Calculated properties

- monoclinic MnSiTe3 (C2/m): r2SCAN mass density 5.21 g/cc, decomposition energy (negative if stable) 5 meV atom⁻¹, cohesive energy Ec 3.24 eV per atom, electronic DOS g(EF) 0.36 per eV per atom
- Zn2Al (P-3m1): PBEsol mass density 5.88 g/cc, decomposition energy (negative if stable) 15 meV atom⁻¹, electronic DOS g(EF) 0.25 per eV per atom
- triclinic Na8Al6HSi6O26F (P1): r2SCAN mass density 2.38 g/cc, decomposition energy (negative if stable) 17 meV atom⁻¹, cohesive energy Ec 5.62 eV per atom
- orthorhombic Mg3N2 (magnesium nitride) (Amm2): r2SCAN mass density 2.37 g/cc, cohesive energy Ec 3.72 eV per atom [measured: Mg3N2 (Ia-3): density = 2.712 g/cm³ (298 K), cohesive energy = 439.58 kcal/mol (0 K)]
- orthorhombic Ni6RuPt5 intermetallic (Pmmm): r2SCAN mass density 15.16 g/cc, decomposition energy (negative if stable) 58 meV atom⁻¹, cohesive energy Ec 5.27 eV per atom, electronic DOS g(EF) 1.00 per eV per atom
- orthorhombic samarium silver sulfide (SmAgS2) (Pnma): r2SCAN mass density 5.59 g/cc, decomposition energy (negative if stable) 3 meV atom⁻¹
- monoclinic RuP4O11 (P21/c): r²SCAN+rVV10 mass density 3.32 g/cc, cohesive energy Ec 5.25 eV per atom
- orthorhombic GaAsO4 (gallium orthoarsenate) (Pnma): r²SCAN+rVV10 mass density 5.19 g/cc, decomposition energy (negative if stable) 11 meV atom⁻¹, cohesive energy Ec 4.61 eV per atom [measured: GaAsO4 (hexagonal, P3121): density = 4.2 g/cm³]
- Ta4PtZn2 (I4/mmm): r2SCAN mass density 15.09 g/cc, decomposition energy (negative if stable) 260 meV atom⁻¹, cohesive energy Ec 5.85 eV per atom, electronic DOS g(EF) 0.71 per eV per atom
- orthorhombic iron nickel arsenide (FeNiAs2) (Pmc21), NM calculation: r2SCAN mass density 8.18 g/cc, cohesive energy Ec 3.88 eV per atom, electronic DOS g(EF) 0.607 per eV per atom
- orthorhombic potassium thulium zirconium selenide (KTmZrSe4) (Pnma): r²SCAN+rVV10 mass density 5.52 g/cc, decomposition energy (negative if stable) 23 meV atom⁻¹
- Ag6Be3SnMoSiTe12 (Cm): r²SCAN+rVV10 mass density 5.89 g/cc, decomposition energy (negative if stable) 135 meV atom⁻¹, cohesive energy Ec 3.20 eV per atom
- rhombohedral scandium zirconium nitride (ScZr2N2) (R-3m): r2SCAN mass density 5.93 g/cc, decomposition energy (negative if stable) 57 meV atom⁻¹, cohesive energy Ec 6.65 eV per atom, electronic DOS g(EF) 0.46 per eV per atom
- triclinic Ca6La5InGa18O6S36 (P1): HSE06 mass density 3.74 g/cc
- cubic Ti2WAl intermetallic (Fm-3m): r2SCAN mass density 8.00 g/cc, decomposition energy (negative if stable) 21 meV atom⁻¹, cohesive energy Ec 5.50 eV per atom, electronic DOS g(EF) 0.73 per eV per atom
- triclinic magnesium niobium oxide (MgNb4O10) (P1): r2SCAN mass density 5.21 g/cc, decomposition energy (negative if stable) 73 meV atom⁻¹, cohesive energy Ec 6.54 eV per atom